{"formula": "InAl3N4", "sg": "Cm, monoclinic", "case": "erbium on the indium site", "xc": "r2SCAN with HSE06 band edges", "remark": "4f levels left out", "(+/0) level relative to the valence band maximum [eV]": 0.10, "(+/0) level's depth below the conduction band minimum [eV]": 3.40}
{"formula": "Ca2TiSnSi2O10", "sg": "P-1, triclinic", "case": "silicon vacancy", "xc": "HSE06", "remark": "further charges may be stable", "(3+/2+) level relative to the valence band maximum [eV]": 1.25, "(3+/2+) level's depth below the conduction band minimum [eV]": 3.80, "(2+/0) level relative to the valence band maximum [eV]": 2.00, "(2+/0) level's depth below the conduction band minimum [eV]": 3.05, "(0/-) level relative to the valence band maximum [eV]": 2.16, "(0/-) level's depth below the conduction band minimum [eV]": 2.89}
{"formula": "chalcopyrite zinc germanium diphosphide", "case": "antisite phosphorus on the germanium sublattice", "xc": "HSE06", "(+/0) level relative to the valence band maximum [eV]": 1.63, "(+/0) level's depth below the conduction band minimum [eV]": 0.26, "(0/-) level relative to the valence band maximum [eV]": 1.72, "(0/-) level's depth below the conduction band minimum [eV]": 0.17}
{"formula": "AgCuCdSiTe4", "sg": "I-4, tetragonal", "case": "indium on the cadmium site", "xc": "HSE06", "(+/0) level relative to the valence band maximum [eV]": 1.03, "(+/0) level's depth below the conduction band minimum [eV]": 0.14, "(0/-) level relative to the valence band maximum [eV]": 1.16, "(0/-) level's depth below the conduction band minimum [eV]": 0.01}
{"formula": "W7MoSe16", "sg": "P-6m2, hexagonal", "case": "iron on the tungsten site, on the crystallographic 3k site with (x, y, z) = (0.83, 0.17, 0.5)", "xc": "r2SCAN+rVV10 with HSE06 band edges", "(+/0) level relative to the valence band maximum [eV]": 0.21, "(+/0) level's depth below the conduction band minimum [eV]": 1.27, "(0/-) level relative to the valence band maximum [eV]": 0.88, "(0/-) level's depth below the conduction band minimum [eV]": 0.60, "(-/2-) level relative to the valence band maximum [eV]": 1.21, "(-/2-) level's depth below the conduction band minimum [eV]": 0.27}
{"formula": "Cd4Te3S", "sg": "Pmm2, orthorhombic", "case": "fluorine on the tellurium site, Wyckoff site 1c, atomic coordinates 0.5, 0, 0.27", "xc": "r2SCAN+rVV10 with HSE06 band edges", "(+/-) level relative to the valence band maximum [eV]": 1.10, "(+/-) level's depth below the conduction band minimum [eV]": 0.25}
{"formula": "AgHg2AlTe4", "sg": "I-42m, tetragonal", "case": "antisite silver on the mercury sublattice", "xc": "r2SCAN+rVV10 with HSE06 band edges", "(0/-) level relative to the valence band maximum [eV]": 0.05, "(0/-) level's depth below the conduction band minimum [eV]": 0.92}
{"formula": "alpha-aluminum(III) oxide", "case": "tin on the aluminum site", "xc": "HSE06", "(+/-) level relative to the valence band maximum [eV]": 5.83, "(+/-) level's depth below the conduction band minimum [eV]": 2.27}